Q: What does PBE give for ordered Cd0.75Hg0.25SbS2Cl (Pm, monoclinic)?
A: The cell volume per atom is 24.7 Å^3/atom.

Q: What does SevenNet-l3i5 (machine-learned potential) give for FeCoNi (P2/m, monoclinic)?
A: The formation energy from the elements is -0.04 eV atom⁻¹.

Q: What does PBEsol give for the (001) CrB-type CaSi surface (7.7 Å thick film)?
A: The surface formation energy is 0.93 J m-2.

Task: estimate the revPBE result for a (10-10) thin film of TaN (roughly 8 Å in thickness, outermost Ta sites occupied by Nb).
Answer: D(E) averaged from about 0.2 eV below to about 0.2 eV above EF 0.407 states/eV per atom